We ran r2SCAN+rVV10 on SiH3Cl on an otherwise clean Mo(110) surface (undissociated, 0.89 molecules/nm²) (remark: at best metastable, as a reacted form is lower in r2SCAN+rVV10) and found that its shortest adsorbate–surface Si–Mo distance is 2.49 angstrom, its shortest adsorbate–surface H–Mo distance is 1.81 angstrom, its largest adsorption-induced change in Si-H bond length is 0.260 angstrom and its largest adsorption-induced change in Si-Cl bond length is 0.002 angstrom.